First-principles data

1. a-InGaZnO4 (low density, 5.24 g/cc), O vacancy (charge +1; the missing O was bonded to 2 In and 1 Zn; nearest metals In at 2.0 Å, In at 2.0 Å, Zn at 2.2 Å, Zn at 3.1 Å and Ga at 3.1 Å): r²SCAN (remark: not checked against measurements; a learned potential made the glass; this form is never the stable one in HSE06) RMS field spread σ_B of the whole In, Ga and H EPR hyperfine pattern about its center of gravity 342.8 mT, rms width of the whole ESR spectrum from In, Ga and H hyperfine coupling with the dominant nucleus omitted 102.1 mT, spin participation ratio (as a fraction of a cell of about 170 atoms) 0.055
2. amorphous mixed oxide of indium, gallium and zinc in the atomic proportions 2:1:3, O vacancy holding one H (charge 0; as H on metal; the missing O was bonded to 2 In and 2 Zn; nearest metals Zn at 1.9 Å, In at 2.0 Å, Zn at 2.0 Å, In at 2.5 Å and In at 3.5 Å): r²SCAN (remark: not checked against measurements; a learned potential made the glass; it may ionize in a larger cell; this form is never the stable one in HSE06) RMS field spread σ_B of the whole In, Ga and H EPR hyperfine pattern about its center of gravity 519.3 mT, rms width of the whole ESR spectrum from In, Ga and H hyperfine coupling with the dominant nucleus omitted 21.4 mT, spin participation ratio (as a fraction of a cell of about 160 atoms) 0.040
3. amorphous mixed oxide of indium, gallium and zinc in the atomic proportions 4:1:1, O vacancy (charge +1; the missing O was bonded to 2 In and 1 Ga; nearest metals In at 1.9 Å, In at 2.0 Å, Ga at 2.8 Å, In at 3.2 Å and In at 4.0 Å): LAK on r2SCAN geometries (remark: not checked against measurements; a learned potential made the glass; it may ionize in a larger cell; this form is never the stable one in HSE06) RMS field spread σ_B of the whole In, Ga and H EPR hyperfine pattern about its center of gravity 278.4 mT, rms width of the whole ESR spectrum from In, Ga and H hyperfine coupling with the dominant nucleus omitted 154.1 mT, spin participation ratio (as a fraction of a cell of about 170 atoms) 0.063
4. amorphous In-Zn oxide (In:Zn = 1:1), interstitial H (charge 0; as H on metal; nearest metals Zn at 1.8 Å, Zn at 1.8 Å, Zn at 2.9 Å, Zn at 3.1 Å and In at 3.6 Å): HSE06 on r2SCAN geometries (remark: not checked against measurements; a learned potential made the glass; this form is never the stable one in HSE06) RMS field spread σ_B of the whole In, Ga and H EPR hyperfine pattern about its center of gravity 17.2 mT, rms width of the whole ESR spectrum from In, Ga and H hyperfine coupling with the dominant nucleus omitted 8.2 mT, spin participation ratio (as a fraction of a cell of about 160 atoms) 0.035
5. amorphous In-Ga mixed oxide with a molar In-to-Ga ratio of 2:1, O vacancy (charge +1; the missing O was bonded to 3 In; nearest metals In at 1.9 Å, In at 2.1 Å, In at 2.3 Å, In at 3.4 Å and In at 3.4 Å): r²SCAN (remark: not checked against measurements; a learned potential made the glass; this form is never the stable one in HSE06) RMS field spread σ_B of the whole In, Ga and H EPR hyperfine pattern about its center of gravity 307.3 mT, rms width of the whole ESR spectrum from In, Ga and H hyperfine coupling with the dominant nucleus omitted 69.2 mT, spin participation ratio (as a fraction of a cell of about 180 atoms) 0.050
6. amorphous In-Zn oxide (In:Zn = 1:3), O vacancy (charge +1; the missing O was bonded to 2 In and 2 Zn; nearest metals Zn at 1.8 Å, Zn at 2.3 Å, In at 2.4 Å, In at 2.6 Å and Zn at 2.8 Å): LAK on r2SCAN geometries (remark: not checked against measurements; a learned potential made the glass; it may ionize in a larger cell; this form is never the stable one in HSE06) RMS field spread σ_B of the whole In, Ga and H EPR hyperfine pattern about its center of gravity 27.7 mT, rms width of the whole ESR spectrum from In, Ga and H hyperfine coupling with the dominant nucleus omitted 23.0 mT, spin participation ratio (as a fraction of a cell of about 150 atoms) 0.079
7. amorphous In-Ga-Zn oxide (In:Ga:Zn = 2:2:1), interstitial H (charge 0; as H on metal; nearest metals Zn at 1.7 Å, Ga at 1.9 Å, In at 2.9 Å, Ga at 3.1 Å and In at 3.1 Å): LAK on r2SCAN geometries (remark: not checked against measurements; a learned potential made the glass; the structure isn't a minimum in HSE06; this form is never the stable one in HSE06) RMS field spread σ_B of the whole In, Ga and H EPR hyperfine pattern about its center of gravity 13.6 mT, rms width of the whole ESR spectrum from In, Ga and H hyperfine coupling with the dominant nucleus omitted 7.6 mT, spin participation ratio (as a fraction of a cell of about 170 atoms) 0.051
8. amorphous mixed oxide of indium, gallium and zinc in the atomic proportions 1:4:1, O vacancy holding one H (charge 0; with one electron trapped on metals): r²SCAN (remark: not checked against measurements; a learned potential made the glass; such forms are almost never the stable ones; some sites may ionize in a larger cell; some sites aren't minima in HSE06) square root of the second central moment of the full In, Ga and H EPR hyperfine pattern (mean over 8 sites) 167.9 mT, minimum standard deviation of the full EPR spectrum due to In, Ga and H hyperfine coupling among 8 sites 70.2 mT, SD of the complete ESR hyperfine pattern from In, Ga and H (maximum of 8 sites) 515.1 mT, 1σ spread among 8 sites in the standard deviation of the whole electron spin resonance pattern due to indium, gallium and hydrogen hyperfine splittings 144.6 mT
9. amorphous mixed oxide of indium, gallium and zinc in the atomic proportions 1:1:2, interstitial H (charge 0; as H on metal; nearest metals Zn at 1.7 Å, Ga at 2.0 Å, Zn at 2.3 Å, Ga at 2.5 Å and Ga at 3.4 Å): r²SCAN (remark: not checked against measurements; a learned potential made the glass; the structure isn't a minimum in HSE06; this form is never the stable one in HSE06) RMS field spread σ_B of the whole In, Ga and H EPR hyperfine pattern about its center of gravity 15.2 mT, rms width of the whole ESR spectrum from In, Ga and H hyperfine coupling with the dominant nucleus omitted 6.6 mT, spin participation ratio (as a fraction of a cell of about 160 atoms) 0.040
10. amorphous mixed oxide of indium, gallium and zinc in the atomic proportions 1:3:6, O vacancy (charge +1; the missing O was bonded to 1 Ga and 3 Zn; nearest metals Zn at 1.7 Å, Zn at 1.9 Å, Zn at 2.2 Å, Zn at 2.9 Å and Ga at 2.9 Å): HSE06 on r2SCAN geometries (remark: not checked against measurements; a learned potential made the glass; this form is never the stable one in HSE06) RMS field spread σ_B of the whole In, Ga and H EPR hyperfine pattern about its center of gravity 3.2 mT, rms width of the whole ESR spectrum from In, Ga and H hyperfine coupling with the dominant nucleus omitted 2.9 mT, spin participation ratio (as a fraction of a cell of about 150 atoms) 0.073
11. amorphous In-Ga-Zn oxide (In:Ga:Zn = 1:3:2), O vacancy (charge +1; the missing O was bonded to 2 Ga and 1 Zn; nearest metals Ga at 1.8 Å, Ga at 1.9 Å, Zn at 2.7 Å, Ga at 3.5 Å and Zn at 3.6 Å): HSE06 on r2SCAN geometries (remark: not checked against measurements; a learned potential made the glass; this form is never the stable one in HSE06) RMS field spread σ_B of the whole In, Ga and H EPR hyperfine pattern about its center of gravity 50.4 mT, rms width of the whole ESR spectrum from In, Ga and H hyperfine coupling with the dominant nucleus omitted 33.2 mT, spin participation ratio (as a fraction of a cell of about 170 atoms) 0.043
12. amorphous mixed oxide of indium, gallium and zinc in the atomic proportions 2:3:1, O vacancy (charge +1; the missing O was bonded to 2 In and 2 Ga; nearest metals Ga at 1.9 Å, In at 2.3 Å, Ga at 2.5 Å, In at 2.8 Å and In at 3.6 Å): HSE06 on r2SCAN geometries (remark: not checked against measurements; a learned potential made the glass; it may ionize in a larger cell; this form is never the stable one in HSE06) RMS field spread σ_B of the whole In, Ga and H EPR hyperfine pattern about its center of gravity 80.4 mT, rms width of the whole ESR spectrum from In, Ga and H hyperfine coupling with the dominant nucleus omitted 38.7 mT, spin participation ratio (as a fraction of a cell of about 170 atoms) 0.034
13. amorphous In-Ga oxide (In:Ga = 3:1), O vacancy (charge +1; the missing O was bonded to 3 In and 1 Ga; nearest metals In at 2.1 Å, In at 2.1 Å, Ga at 2.4 Å, In at 2.6 Å and In at 3.6 Å): LAK on r2SCAN geometries (remark: not checked against measurements; a learned potential made the glass; it may ionize in a larger cell; this form is never the stable one in HSE06) RMS field spread σ_B of the whole In, Ga and H EPR hyperfine pattern about its center of gravity 242.6 mT, rms width of the whole ESR spectrum from In, Ga and H hyperfine coupling with the dominant nucleus omitted 79.9 mT, spin participation ratio (as a fraction of a cell of about 180 atoms) 0.061
14. amorphous Ga2O3 (a-Ga2O3), O vacancy holding one H (charge 0; as H on metal; the missing O was bonded to 4 Ga; nearest metals Ga at 1.6 Å, Ga at 2.0 Å, Ga at 2.2 Å, Ga at 2.2 Å and Ga at 3.3 Å): LAK on r2SCAN geometries (remark: not checked against measurements; a learned potential made the glass; it may ionize in a larger cell; this form is never the stable one in HSE06) RMS field spread σ_B of the whole In, Ga and H EPR hyperfine pattern about its center of gravity 90.4 mT, rms width of the whole ESR spectrum from In, Ga and H hyperfine coupling with the dominant nucleus omitted 39.5 mT, spin participation ratio (as a fraction of a cell of about 180 atoms) 0.045
15. amorphous In-Zn mixed oxide with a molar In-to-Zn ratio of 2:1, O vacancy (charge +1; the missing O was bonded to 2 In and 1 Zn; nearest metals Zn at 2.0 Å, In at 2.0 Å, In at 2.0 Å, In at 3.6 Å and Zn at 3.6 Å): HSE06 on r2SCAN geometries (remark: not checked against measurements; a learned potential made the glass; the structure isn't a minimum in HSE06; it may ionize in a larger cell; this form is never the stable one in HSE06) RMS field spread σ_B of the whole In, Ga and H EPR hyperfine pattern about its center of gravity 444.9 mT, rms width of the whole ESR spectrum from In, Ga and H hyperfine coupling with the dominant nucleus omitted 23.0 mT, spin participation ratio (as a fraction of a cell of about 170 atoms) 0.031
16. amorphous Ga-Zn oxide (Ga:Zn = 5:1), O vacancy (charge +1; the missing O was bonded to 2 Ga and 1 Zn; nearest metals Ga at 1.6 Å, Ga at 1.7 Å, Zn at 2.2 Å, Ga at 2.9 Å and Ga at 3.2 Å): HSE06 on r2SCAN geometries (remark: not checked against measurements; a learned potential made the glass; this form is never the stable one in HSE06) RMS field spread σ_B of the whole In, Ga and H EPR hyperfine pattern about its center of gravity 61.3 mT, rms width of the whole ESR spectrum from In, Ga and H hyperfine coupling with the dominant nucleus omitted 34.8 mT, spin participation ratio (as a fraction of a cell of about 170 atoms) 0.043